First-principles data

1. orthorhombic Pd2MoTi3 (Cmmm, no. 65): DFT-r2SCAN Ti 3d orbital occupancy per atom 2.8, mean energy of the filled titanium 3d states measured from the Fermi level -2.13 eV, Mo 4d orbital occupancy per atom 5.6, mean energy of the filled molybdenum 4d states measured from the Fermi level -2.00 eV, Pd 4d orbital occupancy per atom 9.2, mean energy of the filled palladium 4d states measured from the Fermi level -4.16 eV
2. tetragonal GaPt2CeSi (P4/nmm, no. 129): DFT-r2SCAN Ce 5d orbital occupancy per atom 2.2, mean energy of the filled cerium 5d states measured from the Fermi level -2.84 eV, Ce 4f orbital occupancy per atom 1.1, mean energy of the filled cerium 4f states measured from the Fermi level -0.44 eV, Pt 5d orbital occupancy per atom 8.9, mean energy of the filled platinum 5d states measured from the Fermi level -4.02 eV